Simulation summary

compound	symmetry	method	result
HfRh4Zn2Ge	P4/mmm	DFT (r2SCAN)	D(E_F) 0.20 per eV per atom
SrAg5Ga2	Immm	DFT (r2SCAN)	imaginary part of the interband dielectric function at 0.5 eV 76; imaginary part of the interband dielectric function at 0.75 eV 40; imaginary part of the interband dielectric function at 1 eV 34; imaginary part of the interband dielectric function at 1.25 eV 30; imaginary part of the interband dielectric function at 1.5 eV 20; imaginary part of the interband dielectric function at 2 eV 12
LaYPd2	P21/m	DFT (r2SCAN)	average net Bader charge per La atom 1.36 e; average net Bader charge per Y atom 1.65 e; average net Bader charge per Pd atom -1.50 e
Sc4MnRh5	P4/mmm	DFT (r2SCAN)	elastic shear modulus 69.2 GPa; modulus of elasticity in tension 181 GPa; Poisson's ratio σ 0.30; theoretical density 7.76 g/cm^3; bulk modulus B 154 GPa; universal anisotropic index 0.04
In3SbSe2	I4/mmm	r²SCAN+rVV10	average net Bader charge per In atom 0.77 e; average net Bader charge per Sb atom -0.46 e; average net Bader charge per Se atom -0.92 e
C26H22O10	P-1	r²SCAN+rVV10	number of 2p electrons per carbon atom in filled states 2.6; barycentre of the filled part of the C 2p band referenced to the valence band edge E_v -4.65 eV; number of 1s electrons per hydrogen atom in filled states 0.6; barycentre of the filled part of the H 1s band referenced to the valence band edge E_v -5.56 eV; number of 2p electrons per oxygen atom in filled states 4.6; barycentre of the filled part of the O 2p band referenced to the valence band edge E_v -4.02 eV
InGa3Bi	C2/m	DFT (r2SCAN)	imaginary part of the interband dielectric function at 0.5 eV 218; imaginary part of the interband dielectric function at 0.75 eV 146; imaginary part of the interband dielectric function at 1 eV 92; imaginary part of the interband dielectric function at 1.25 eV 64; imaginary part of the interband dielectric function at 1.5 eV 46; imaginary part of the interband dielectric function at 2 eV 25
V2OF5	Pc	r²SCAN+U	saturation magnetization 0.35 T